DFT results

Q: What does r2SCAN with spin–orbit coupling give for Ge₅Si₁₁ (#1) (remark: The undoped crystal's own electrons and holes change the coefficient by 10 μV/K or more up to 10¹⁹ per cm³ at 900 K, and the second set's often at heavier doping and lower temperature too. Those values hang on the gap, and on giving electrons and holes the same relaxation time. r2SCAN usually makes a gap too narrow. HSE06 gives these bands a gap of 1.03 eV)?
A: The undoped Seebeck coefficient with scattering by density of states (600 K) is 150 μV/K and the undoped Seebeck coefficient with scattering by density of states (900 K) is 111 μV/K.

Q: What does HSE06 with spin–orbit coupling give for ZnGeAs2 (P-4m2)?
A: The undoped Seebeck coefficient with scattering by density of states (300 K) is -99 μV/K, the undoped Seebeck coefficient with scattering by density of states (600 K) is -143 μV/K and the undoped Seebeck coefficient with scattering by density of states (900 K) is -131 μV/K.

Q: What does HSE06 with spin–orbit coupling give for Cu₃VTe₃S (#160)?
A: The undoped Seebeck coefficient with scattering by density of states (600 K) is 813 μV/K and the undoped Seebeck coefficient with scattering by density of states (900 K) is 530 μV/K.

Q: What does HSE06 with spin–orbit coupling give for In₂GeS₄ (#62)?
A: The undoped Seebeck coefficient with scattering by density of states (600 K) is -1065 μV/K.

Task: estimate the HSE06 with spin–orbit coupling result for Ba₅Sb₂OSe (#123).
Answer: undoped Seebeck coefficient with scattering by density of states (600 K) -193 μV/K and undoped Seebeck coefficient with scattering by density of states (900 K) -128 μV/K

Q: What does r2SCAN with spin–orbit coupling give for PtN₂S₂ (#12)?
A: The undoped Seebeck coefficient with scattering by density of states (900 K) is -622 μV/K.

Q: What does HSE06 with spin–orbit coupling give for Cd₄ZnTe₅ (#160)?
A: The undoped Seebeck coefficient with scattering by density of states (600 K) is -1078 μV/K.

Q: What does HSE06 with spin–orbit coupling give for Ba₂ZnBiP (#11)?
A: The undoped Seebeck coefficient with scattering by density of states (300 K) is 1056 μV/K.

Q: What does r2SCAN with spin–orbit coupling give for Na₃AuO₂ (#136) (remark: The holes are so heavy that they may hop rather than move in bands, which the calculation assumes)?
A: The undoped Seebeck coefficient with scattering by density of states (900 K) is -1110 μV/K.

Q: What does r2SCAN with spin–orbit coupling give for AgAuTeSe3 (P21/m) (remark: The undoped crystal's own electrons and holes change the coefficient by 10 μV/K or more up to 10¹⁹ per cm³ at 300 K, up to 10²⁰ at 600 K and up to 10²⁰ at 900 K, and the second set's often at heavier doping and lower temperature too. Those values hang on the overlap, and on giving electrons and holes the same relaxation time. r2SCAN can close a real gap. HSE06 gives these bands a gap of 0.28 eV)?
A: The undoped Seebeck coefficient with scattering by density of states (600 K) is 5 μV/K.

Task: estimate the r2SCAN with spin–orbit coupling result for BiInS₂ (#15) (remark: The undoped crystal's own electrons and holes change the coefficient by 10 μV/K or more up to 10²¹ per cm³ at 300 K, up to 10²¹ at 600 K and up to 10²¹ at 900 K, and the second set's often at heavier doping and lower temperature too. Those values, of which some even have their sign reversed, hang on the overlap, and on giving electrons and holes the same relaxation time. r2SCAN can close a real gap. HSE06 gives these bands no gap).
Answer: undoped Seebeck coefficient with scattering by density of states (300 K) -3 μV/K, undoped Seebeck coefficient with scattering by density of states (600 K) -6 μV/K and undoped Seebeck coefficient with scattering by density of states (900 K) -9 μV/K

Q: What does HSE06 with spin–orbit coupling give for FeAs₄ (#12)?
A: The undoped Seebeck coefficient with scattering by density of states (300 K) is -133 μV/K, the undoped Seebeck coefficient with scattering by density of states (600 K) is 171 μV/K and the undoped Seebeck coefficient with scattering by density of states (900 K) is 189 μV/K.

Q: What does r2SCAN with spin–orbit coupling give for ZnTaO3 (P-1)?
A: The undoped Seebeck coefficient with scattering by density of states (900 K) is -697 μV/K.

Q: What does DFT-HSE06 give for cubic Laves phase PrPt₂?
A: The undoped Seebeck coefficient with scattering by density of states (300 K) is 7 μV/K, the undoped Seebeck coefficient with scattering by density of states (600 K) is 10 μV/K and the undoped Seebeck coefficient with scattering by density of states (900 K) is 12 μV/K.

Task: estimate the r2SCAN with spin–orbit coupling result for PdSiSe3 (C2/m) (remark: The undoped crystal's own electrons and holes change the coefficient by 10 μV/K or more up to 10¹⁸ per cm³ at 900 K, and the second set's often at heavier doping and lower temperature too. Those values hang on the gap, and on giving electrons and holes the same relaxation time. r2SCAN usually makes a gap too narrow).
Answer: undoped Seebeck coefficient with scattering by density of states (600 K) -908 μV/K

Q: What does r2SCAN with spin–orbit coupling give for In₂HfS₃ (#11) (remark: The undoped crystal's own electrons and holes change the coefficient by 10 μV/K or more up to 10¹⁹ per cm³ at 300 K, up to 10²⁰ at 600 K and up to 10²⁰ at 900 K, and the second set's often at heavier doping and lower temperature too. Those values, of which some even have their sign reversed, hang on the gap, and on giving electrons and holes the same relaxation time. r2SCAN usually makes a gap too narrow. HSE06 gives these bands a gap of 0.11 eV)?
A: The undoped Seebeck coefficient with scattering by density of states (300 K) is -23 μV/K.